Calculated properties

compound, symmetry, functional, absorptive part of the interband relative permittivity at 0.5 eV, absorptive part of the interband relative permittivity at 0.75 eV, absorptive part of the interband relative permittivity at 1 eV, absorptive part of the interband relative permittivity at 1.25 eV, absorptive part of the interband relative permittivity at 1.5 eV, absorptive part of the interband relative permittivity at 2 eV
BiIn2SnTe4, P2/m, r²SCAN+rVV10, 27, 19, 30, 48, 48, 36